First-principles data

With HSE06 hybrid DFT, we obtain for Li5AuN2 in P-3m1 a calculated band gap of 0.93 eV.

Calculations on AgCuI$_2$ in Pccm, no. 49 with optB86b-vdW yield a volume of 28.9 Å³ per atom.

Calculations on MAX-phase Cr$_2$GaN with HSE06 hybrid DFT yield a calculated band gap of 0.00 eV.

With r2SCAN meta-GGA, we obtain for MoAl$_3$B$_8$ in R-3m, no. 166 a volume of 8.6 Å³ per atom.

Calculations on calomel (HgCl) with HSE06 hybrid DFT yield a calculated band gap of 3.31 eV. In the lab, HgCl (I4/mmm) shows a band gap of 3.5 eV.

With r2SCAN+rVV10, we obtain for RbICl in I4/mmm, no. 139 (gap: HSE06, wavelength: 589, thickness: 500) a calculated Kane energy of the transition across the least direct gap of 0.01 eV.

Calculations on Sr2ZnGaS in R3m with DFT (PBEsol) yield a phonon-limited resistivity at 300 K along the best direction of 25.29 μΩ cm, a ratio of the highest to the lowest resistivity by direction of 104.93, a phonon-limited resistivity at 77 K by Ziman's formula of 7.44 μΩ cm, a rise of the phonon-limited resistivity with temperature at 300 K of 0.35 % per K, a Drude lifetime of the electrons at 300 K of 8.9 fs and a plasma energy in PBEsol of 3.82 eV.

Calculations on CsTiI$_3$ in P6$_3$/mmc, no. 194 with r2SCAN+rVV10 yield a net magnetic moment of 0.00 μB per atom.

With r2SCAN, from the optical spectrum, we obtain for Zr$_5$Te$_4$ in I4/m, no. 87 a plasma energy of the free electrons of 2.49 eV.

Calculations on RhAuBi2 in P-3m1 with r2SCAN meta-GGA yield a density of 12.71 g/cm³, an energy above competing phases of 54 meV/atom, a cohesive energy of 3.47 eV/atom and a states at Fermi level of 0.57 per eV per atom.

Calculations on hexagonal SrNiO3 in P63/mmc with r2SCAN meta-GGA yield a net magnetic moment of 0.00 μB per atom.

With r2SCAN+rVV10, we obtain for Li$_4$CdSb$_2$ in Pmn2$_1$, no. 31 an energy above competing phases of -6 meV/atom.

With r2SCAN meta-GGA, we obtain for LaIrP in I41md a density of 9.68 g/cm³, an energy above competing phases of 35 meV/atom and a states at Fermi level of 0.55 per eV per atom.

With r2SCAN meta-GGA, we obtain for Li$_5$Nb$_5$W$_3$O$_{24}$ in R3, no. 146 (remark: without LO-TO splitting) a highest zone-center phonon frequency of 980 cm⁻¹.

With r2SCAN+rVV10, we obtain for YCuTe2 in P21/m a net magnetic moment of 0.00 μB per atom.

Calculations on ThRuC in P42/mmc with DFT (PBE) yield a formation energy of -0.28 eV per atom.